Simulation summary

We ran DFT-PBEsol on Ru2Si (C2/m) and found that its ΔEf is -0.4 eV atom⁻¹.